DFT results

According to PBEsol+SOC, CoCu6 (R-3) has a total magnetic moment per atom of 0.20 μB/atom.
At the r2SCAN+D3(BJ) level, Ga2TeSe (P-3m1) (P-3m1 ordering, 0% unlike pairs) shows a ΔE vs. P63mc order of 0.271 meV atom⁻¹.
At the SOGGA level, W3Ir (Pm-3n) shows an electronic density of states near the Fermi level (within about 0.2 eV) of 0.989 states/eV per atom, a G_VRH of 151.9 GPa, an isotropic Young's modulus in the Voigt–Reuss–Hill (VRH) scheme of 397.9 GPa, an elastic stiffness constant C11 of 672.7 GPa, an elastic stiffness constant C12 of 186.7 GPa and an elastic stiffness constant C44 of 109.8 GPa.
According to optB86b-vdW, CeZnGe (P6_3/mmc) has an electronic density of states near the Fermi level (within about 0.2 eV) of 2.608 states/eV per atom, a spin polarization around the Fermi energy of 62.55 % and a maximum site-projected spin moment of 0.687 μ_B.
At the MACE-MPA-0 (machine-learned potential) level, Sc5IrGa2 (I4/mmm) shows an average volume per atom of 19.3 Å³/atom.
At the OFR2 level, SnTi2S2Se4 (P3m1) shows an electronic density of states near the Fermi level (within about 0.2 eV) of 0.130 states/eV per atom.
At the DFT-r2SCAN level, Ir5Ni (P4/mmm) (keeping the Ir5Pt lattice) shows an average nearest-neighbor distance of 2.705 Å and a mean Ni-site bond distance (CN = 12) of 2.696 Å.
According to B3LYP, Zn3InAlSe6 (R3) (ε_biax = +3% in the (0001) plane) has an onset of the high-absorption region (α ≥ 10/μm) of 3.656 eV, a power reflection coefficient at 589 nm of 19.16 %, a refractive index at 589 nm of 2.557, a k (589 nm) of 0.000, a refractive index at 193 nm of 2.354 and a k (193 nm) of 1.642.